{"compound": "AuC3NH5Cl", "space_group": "P21/m", "method": "r²SCAN+rVV10", "atomic volume [Å³ per atom]": 12}
{"compound": "CaLa2Rh2", "space_group": "P4/mbm", "method": "r2SCAN meta-GGA", "atomic volume [Å³ per atom]": 25}
{"compound": "ThCr2Si2-type SmIr2Si2", "method": "r2SCAN meta-GGA", "atomic volume [Å³ per atom]": 17}
{"compound": "Sc2CO", "space_group": "C2/c", "method": "r2SCAN meta-GGA", "atomic volume [Å³ per atom]": 12}
{"compound": "Sc2B3C", "space_group": "Pmm2", "method": "r2SCAN meta-GGA", "atomic volume [Å³ per atom]": 9}
{"compound": "LiBaScS3", "space_group": "Cmcm", "method": "r2SCAN meta-GGA", "atomic volume [Å³ per atom]": 22}
{"compound": "BaZn2Al5", "space_group": "Immm", "method": "r2SCAN meta-GGA", "atomic volume [Å³ per atom]": 20}
{"compound": "Sc2MoMn", "space_group": "P4mm", "method": "r2SCAN meta-GGA", "atomic volume [Å³ per atom]": 19}